DFT results

With PBEsol, we obtain for rhombohedral LaNiO3 an energy of formation of -2.25 eV per atom.
With r²SCAN, we obtain for Er2InNi2 [P4/mbm] (remark: 4f moments left out) a net moment of 0.00 μB per atom.